Simulation summary

TaPdAg in I4mm / HSE06 / formation energy per atom -0.02 eV/atom
MnNiSn in F-43m, #216 / r2SCAN / formation energy per atom -0.22 eV/atom
Ca4Au2O in P21/m, #11 / MACE-MPA-0 (machine-learned potential) / formation energy per atom -1.30 eV/atom
Ga2ClBr5 in Pm, #6 / r²SCAN+D3(BJ) / formation energy per atom -1.08 eV/atom
CsVCl6 in F-43m / SevenNet-0 (machine-learned potential) / formation energy per atom -1.39 eV/atom
Sc6TeS4 in C2/m, #12 / LDA (remark: doubtful: it includes the strain energy of another functional's geometry) / formation energy per atom -1.80 eV/atom
Ba4PdCuZn2 in P-6m2, #187 / BEEF-vdW / formation energy per atom -0.32 eV/atom
Zr2CrAg in P4/mmm, #123 / revTPSS / formation energy per atom 0.04 eV/atom
Mn2Ga2Si in P-3m1, #164 / r2SCAN (remark: doubtful) / formation energy per atom -0.16 eV/atom
Ta2WNbSe8 in P-6m2, #187 / rev-vdW-DF2 / formation energy per atom -0.75 eV/atom
Cr6N in P-31m, #162 / OFR2 (remark: doubtful: it includes the strain energy of another functional's geometry) / formation energy per atom 0.04 eV/atom
strontium manganite in R-3c, #167, FM / HSE06 / formation energy per atom -2.24 eV/atom